Calculated properties

ZrMoN₂ (space group R3̄m, No. 166) by r2SCAN => E_form -1.11 eV/atom
InAl₂ (space group P3̄m1, No. 164) by SCAN (remark: doubtful: it includes the strain energy of another functional's geometry) => E_form 0.13 eV/atom
Sr₆Cr₅PtO₁₈ (space group P3m1, No. 156) by PBE+U => E_form -2.47 eV/atom
Cs2PbZnBr6 (space group Pmm2) by r2SCAN => E_form -1.56 eV/atom
BeHg₂S₂Se (space group P3m1, No. 156) by PBE (remark: doubtful) => E_form -0.28 eV/atom
Zr₃GeO₈ (space group I4̄2m, No. 121) by PBEsol (remark: doubtful: it includes the strain energy of another functional's geometry) => E_form -3.10 eV/atom
FeCo₃Ni₃Ge (space group P4mm, No. 99) by r2SCAN (remark: doubtful: it includes the strain energy of another functional's geometry) => E_form -0.08 eV/atom
SnTiSSe₃ (space group P3m1, No. 156) by rev-vdW-DF2 (remark: doubtful: it includes the strain energy of another functional's geometry) => E_form -0.76 eV/atom
Mg₂YCP (space group P4mm, No. 99) by PET-OMAD-S (machine-learned potential) => E_form -0.47 eV/atom
Cd₂Ge₂SSeTe₂ (space group Pmm2, No. 25) by PBE => E_form -0.27 eV/atom
Hf₂TaC₃ (space group P3̄m1, No. 164) by LDA => E_form -0.94 eV/atom
In4GaBAs6 (space group Cm) by PBEsol => E_form -0.05 eV/atom